Computed values

crystal  space group  system  functional  remark  substitutional energy [eV]
Hf₂Zr₃TiN₆  C2/m  vanadium atom occupying a hafnium lattice site, on 1 of 6 sublattice sites  PET-OMat-S (machine-learned potential)  -  1.91
Al6P3AsSb2  P3m1  Si substituting for Al (site 4 of 6), 1 in 18  DFT (r2SCAN)  doubtful  1.60
Ni₂SiO₄ spinel  -  point defect Mn(Ni), on 1 of 8 sublattice sites  hybrid DFT (HSE06)  -  -0.64
ZrNiAuAl  P6̄m2  point defect Li(Ni), on 1 of 8 sublattice sites  DFT (r2SCAN)  -  0.86
Ti₃InN  R3̄m  point defect Se(N), on 1 of 7 sublattice sites  SCAN+rVV10  doubtful: it includes the strain energy of another functional's geometry  3.79
TaIrSi  P21/m  Bi substituting for Si (next to 5 Ir and 4 Ta), 1 in 12  DFT-PBEsol  -  4.62
TaSiC2  P-4m2  Zr substituting for Ta, 1 in 8  DFT-PBEsol  -  -0.44
β-Mn-type Mo₃Al₂C  -  point defect In(Al), on 1 of 8 sublattice sites  hybrid DFT (HSE06)  -  1.14